compound & space group & method & result \\
\hline
BaZrF6 & R-3m & r²SCAN & valence-band hole effective mass within the ab plane 2.4 m_e; mh* along c 13 m_e \\
orthorhombic CaGa2Te4 & Cccm & r2SCAN+rVV10 & hole effective mass along the b axis 0.35 m_e; hole mass along the a-axis 0.64 m_e; mh* along c 0.71 m_e \\
Rb3NaTi2Cl9 & Cm & r2SCAN+U+rVV10 & hole effective mass along the b axis 1.3 m_e; mh* at 2° from [101] 28 m_e \\
SrPt(SO4)2 & C2/m & r²SCAN & hole effective mass along the b axis 1.6 m_e; hole effective mass at 2° from the c axis 11 m_e \\
monoclinic Sr3Al2N4 & C2/c & r²SCAN & hole effective mass at 4 degrees from the direction perpendicular to the ab plane 0.80 m_e; hole effective mass along the b axis 2.1 m_e; mh* (4° from a) 7.2 m_e \\
monoclinic Cs3Er2YS6 & C2/m & r2SCAN+rVV10 & hole effective mass along the b axis 0.70 m_e; hole mass along the a-axis 0.70 m_e; hole effective mass perpendicular to the ab plane 4.9 m_e \\
AuClF2 & Pnna & r2SCAN+rVV10 & mh* along c 2.4 m_e; hole effective mass along the b axis 3.2 m_e; hole mass along the a-axis 5.2 m_e \\
triclinic AmTeO5 & P-1 & r²SCAN & mh* at 8° from [110] 3.4 m_e; mh* at 10° from [1−10] 9.7 m_e \\
monoclinic Na2BiSnCl8 & P2/m & r2SCAN+rVV10 & [101] hole mass 3.5 m_e; hole effective mass along the b axis 14 m_e; mh* at 2° from [10−1] 22 m_e \\
trigonal K3HgNi2F9 & P-3m1 & r2SCAN+U & valence-band hole effective mass within the ab plane 4.6 m_e; mh* along c 4.6 m_e \\
La3AuS6 & P-1 & r2SCAN+rVV10 & hole effective mass mh* at 4° from [010] 0.43 m_e; hole effective mass mh* at 10° from the (100) normal 6.0 m_e; hole effective mass at 4 degrees from the direction perpendicular to the ab plane 8.6 m_e \\
Na2In2B2P4O16(OH)2 & P21/c & r²SCAN & mh* (11° from a) 5.4 m_e; hole effective mass at 11 degrees from the direction perpendicular to the ab plane 8.0 m_e; hole effective mass along the b axis 12 m_e \\